formula, space group, method, mean atomic volume [Å³/atom]
GaBNAs, #26, PET-OMat-S (machine-learned potential), 13.0
La3LuS4TeSe, #1, PET-OMAD-S (machine-learned potential), 31.9
HfRu2B2, I4/mmm, r2SCAN+SOC, 12.0
W3Mo3SnGe, #146, PET-MAD-S 1.6 (machine-learned potential), 15.9